Computed values

We ran rev-vdW-DF2//r²SCAN+rVV10 on the reaction Al(acac)3* → Al vacancy + Al(acac)3(g) at a top Al atom (originally bonded to 2 O and 2 F) on amorphous Al2O3 (7.2 F nm⁻²) (periodic surface cell, 1.11 nm² in area) (remark: not checked against measurements; a state may be metastable; crowded by its periodic images; one patch of a glass that a learned potential made; the surface is metastable, as it has a lower form) and found that its etch product desorption energy is 1.88 eV.